DFT results

When Rh_6 cluster on monolayer MoTe$_2$ (lowest-energy 3D or upright configuration) is calculated with r2SCAN+rVV10, the r$_{min}$(Rh-Rh) within the cluster is 2.42 angstrom, the shortest bond length to surface Te is 2.46 angstrom, the cluster net charge from Bader analysis is -0.78 e, the net spin magnetization of the cluster by Hirshfeld partitioning is 4.0 Bohr magnetons and the adhesion energy relative to the free cluster frozen in its supported geometry (positive = bound) is 8.15 eV. We ran r2SCAN+rVV10 on Rh_6 on TiN(111) with the next N plane completely substituted by O (energetically preferred flat adsorption geometry) (remark: its magnetic state differs between methods; an idealized termination) and found that its r$_{min}$(Rh-Rh) within the cluster is 2.38 angstrom, its shortest bond length to surface O is 2.04 angstrom, its cluster net charge from Bader analysis is 1.53 e, its net spin magnetization of the cluster by Hirshfeld partitioning is 7.5 Bohr magnetons and its adhesion energy relative to the free cluster frozen in its supported geometry (positive = bound) is 4.67 eV. We ran r2SCAN+rVV10 on Rh6 adsorbed on CH$_3$-terminated α-cristobalite SiO$_2$(101) (4.9 Si-CH$_3$/nm²) (lowest-energy 3D or upright configuration) and found that its r$_{min}$(Rh-Rh) within the cluster is 2.48 angstrom, its shortest bond length to surface H is 1.95 angstrom, its cluster net charge from Bader analysis is 0.11 e, its net spin magnetization of the cluster by Hirshfeld partitioning is 5.8 Bohr magnetons and its adhesion energy relative to the free cluster frozen in its supported geometry (positive = bound) is 1.70 eV. When a 5-atom Rh cluster on bare α-Al2O3(0001) (lowest heaped or upright form) is calculated with r2SCAN+rVV10, the r$_{min}$(Rh-Rh) within the cluster is 2.34 angstrom, the shortest bond length to surface O is 2.12 angstrom, the cluster net charge from Bader analysis is -0.23 e, the net spin magnetization of the cluster by Hirshfeld partitioning is 4.8 Bohr magnetons and the adhesion energy relative to the free cluster frozen in its supported geometry (positive = bound) is 5.66 eV.